Compound	Case	Functional	Remark	Result
adsorbed layer of F atoms on Al/Co-terminated CoAl(110)	cell cross-section 0.91 nm^2	r2SCAN+rVV10//rev-vdW-DF2	not checked against measurements; the slab's lower magnetic state isn't used	average formation energy per adsorbate at a coverage of 1.1 nm⁻², relative to gas-phase F2 -3.82 eV; average formation energy per adsorbate at a coverage of 4.4 nm⁻², relative to gas-phase F2 -4.00 eV; average formation energy per adsorbate at a coverage of 8.8 nm⁻², relative to gas-phase F2 -3.97 eV
an adlayer of atomic O on W(110)	1.14 nm² cell	r2SCAN+rVV10//rev-vdW-DF2	the surface itself rearranges; lies above a mixture of thinner and denser layers in rev-vdW-DF2; may be far too high, as forms that rebuild the surface were set aside	average formation energy per adsorbate at a coverage of 15.8 nm⁻², relative to gas-phase O2 -3.89 eV
layer of atomic iodine adsorbed on silicon-terminated C49-TiSi2(021) (cell axes ordered a < c < b)	cell cross-section 1.36 nm^2	r2SCAN+rVV10//rev-vdW-DF2	not checked against measurements	average formation energy per adsorbate at a coverage of 0.7 nm⁻², relative to gas-phase I2 -1.84 eV; average formation energy per adsorbate at a coverage of 1.5 nm⁻², relative to gas-phase I2 -1.83 eV; average formation energy per adsorbate at a coverage of 2.2 nm⁻², relative to gas-phase I2 -1.80 eV; average formation energy per adsorbate at a coverage of 2.9 nm⁻², relative to gas-phase I2 -1.72 eV; average formation energy per adsorbate at a coverage of 3.7 nm⁻², relative to gas-phase I2 -1.68 eV; average formation energy per adsorbate at a coverage of 5.9 nm⁻², relative to gas-phase I2 -1.59 eV
OH adlayer on Si-terminated NbSi2(10-12)	cell cross-section 1.53 nm^2	r2SCAN+rVV10//rev-vdW-DF2	not checked against measurements	integral formation energy per adsorbate at 0.7 nm⁻², H2O(g)/H2(g) references -1.38 eV; integral formation energy per adsorbate at 2.0 nm⁻², H2O(g)/H2(g) references -1.38 eV; integral formation energy per adsorbate at 3.9 nm⁻², H2O(g)/H2(g) references -1.29 eV
an adlayer of atomic H on Al-terminated NiAl(100)	1.0 nm² cell	optB88-vdW//rev-vdW-DF2	not checked against measurements	average formation energy per adsorbate at a coverage of 1.0 nm⁻², relative to gas-phase H2 -0.56 eV; average formation energy per adsorbate at a coverage of 4.0 nm⁻², relative to gas-phase H2 -0.50 eV; average formation energy per adsorbate at a coverage of 6.0 nm⁻², relative to gas-phase H2 -0.46 eV; average formation energy per adsorbate at a coverage of 8.0 nm⁻², relative to gas-phase H2 -0.41 eV; average formation energy per adsorbate at a coverage of 10.0 nm⁻², relative to gas-phase H2 -0.37 eV; average formation energy per adsorbate at a coverage of 12.1 nm⁻², relative to gas-phase H2 -0.31 eV
CHC adsorbed on Ni-terminated δ-Ni2Si(100) (axes b < a < c)	cell cross-section 1.05 nm^2	optB88-vdW//rev-vdW-DF2	not checked against measurements	integral formation energy per adsorbate at 6.7 nm⁻², CH4(g)/H2(g) references 3.56 eV; integral formation energy per adsorbate at 7.6 nm⁻², CH4(g)/H2(g) references 3.61 eV
an adlayer of atomic Ir on Si-terminated IrSi(011) (axes b < a < c)	1.57 nm² cell	RPBE//rev-vdW-DF2	not checked against measurements; the surface itself rearranges; lies above a mixture of thinner and denser layers in rev-vdW-DF2	adlayer formation energy per adsorbate at 2.5/nm², with bulk Ir as the reference state 0.96 eV; adlayer formation energy per adsorbate at 5.1/nm², with bulk Ir as the reference state 0.82 eV; adlayer formation energy per adsorbate at 7.6/nm², with bulk Ir as the reference state 0.74 eV
an adlayer of CHC on Mo(321)	1.11 nm² cell	RPBE//rev-vdW-DF2	the surface itself rearranges; a forced packing, past saturation	integral formation energy per adsorbate at 12.6 nm⁻², CH4(g)/H2(g) references 3.56 eV